{"formula": "yttrium thorium oxide (YTh3O8)", "sg": "C2/m, #12", "xc": "r2SCAN meta-GGA", "electron effective mass [electron masses]": 3.10}